{"formula": "Al2B2P3As", "sg": "P3m1, no. 156", "xc": "PBEsol+D3", "remark": "doubtful: the gap is so narrow that the bands may be crossed or inverted", "theoretical minimum direct energy gap [eV]": 0.360}
{"formula": "CaMg8Rh4", "sg": "C2/m", "case": "neutral Mg vacancy (next to 1 Ca, 5 Mg and 4 Rh), 26-atom cell", "xc": "r2SCAN", "D(E) averaged from about 0.4 eV below to about 0.4 eV above EF [states/eV per atom]": 0.477}
{"formula": "TlAuS2", "sg": "P4/mbm, no. 127", "case": "substitutional Co on the Au site (CoAu), substituted fraction x = 1/8", "xc": "HSE06", "theoretical largest eigenvalue gap in the neighborhood of the Fermi level [eV]": 0.594, "theoretical E_LUMO − E_HOMO [eV]": 0.594, "total magnetic moment per cell [μB]": 2, "largest local magnetic moment (spin contribution) [μB]": 1.987}
{"formula": "AgLaSrS2Te", "sg": "Cmcm, no. 63", "case": "neutral Te self-interstitial (Te_i), supercell of 36 atoms", "xc": "HSE06", "theoretical largest eigenvalue gap in the neighborhood of the Fermi level [eV]": 1.792, "theoretical E_LUMO − E_HOMO [eV]": 1.792}
{"formula": "GaPbF5", "sg": "C2/c, no. 15", "xc": "LDA", "directionally averaged hole effective mass (harmonic mean) [m₀]": 2.202}
{"formula": "ordered Ta0.5Nb1.5C", "sg": "Pmc21, no. 26", "xc": "LAK", "remark": "doubtful: it includes the strain energy of another functional's geometry", "energy of mixing ΔE_mix (reference states: Nb2C and Ta2C, both in space group Pnma) [meV per atom]": 8.111}
{"formula": "SnKFBr2", "sg": "P21/m, no. 11", "case": "neutral F self-interstitial (F_i), supercell of 30 atoms", "xc": "rVV10", "total magnetic moment per cell [μB]": 1, "largest local magnetic moment (spin contribution) [μB]": 0.137}
{"formula": "VWZr2C4", "case": "(11-20)-cut slab, ≈8 Å thick, Zr → Nb substitution at the outermost Zr sites", "xc": "HSE12s", "remark": "doubtful: the cells may differ in a second way, such as a distortion that only some of them made, so their differences needn't come from the stated change", "work function φ [eV]": 4.02}
{"formula": "Zn2MnN3(100) slab", "sg": "Cmc21, no. 36", "case": "film thickness 14.1 Å", "xc": "r2SCAN+rVV10", "remark": "not the ground state", "ionisation energy [eV]": 4.60}
{"formula": "Zr2Ga", "sg": "P63/mmc", "case": "(10-10) surface, 8.3 Å film", "xc": "r2SCAN", "average nearest-neighbor distance [Å]": 2.797, "slab thickness d between the centres of the outermost atoms [Å]": 6.935, "minimum distance between any two atoms [Å]": 2.711}
{"formula": "PtCo2Mo(100) slab", "sg": "I-4m2, no. 119", "case": "film thickness 7.3 Å", "xc": "BLYP", "D(E) averaged from about 0.2 eV below to about 0.2 eV above EF [states/eV per atom]": 1.395, "spin polarisation in the vicinity of the Fermi level [%]": -30.36, "largest local magnetic moment (spin contribution) [μB]": 1.551}
{"formula": "Al2GaCr", "sg": "I4/mmm, no. 139", "case": "substitutional Ti on the Cr site (TiCr), substituted fraction x = 1/8", "xc": "r2SCAN", "D(E) averaged from about 0.4 eV below to about 0.4 eV above EF [states/eV per atom]": 0.302, "spin polarisation in the vicinity of the Fermi level [%]": -11.98, "largest local magnetic moment (spin contribution) [μB]": 2.792}
{"formula": "Cu2AgLa8(110) slab", "sg": "C2/m, no. 12", "case": "film thickness 14.8 Å", "xc": "r2SCAN", "D(E) averaged from about 0.2 eV below to about 0.2 eV above EF [states/eV per atom]": 1.105}
{"formula": "Ti2PdCu2", "sg": "P4/nmm", "case": "(110) surface, 6.7 Å film", "xc": "HSE06", "work function φ [eV]": 4.44}
{"formula": "Zn3Sc4Si", "sg": "R-3m, no. 166", "case": "neutral Si-on-Zn antisite defect (SiZn) (next to 8 Sc and 6 Zn), supercell of 32 atoms", "xc": "r2SCAN", "D(E) averaged from about 0.4 eV below to about 0.4 eV above EF [states/eV per atom]": 0.580}
{"formula": "BiInAg(110) slab", "sg": "F-43m, no. 216", "case": "film thickness 7.2 Å", "xc": "PBEsol", "remark": "doubtful", "D(E) averaged from about 0.2 eV below to about 0.2 eV above EF [states/eV per atom]": 0.509}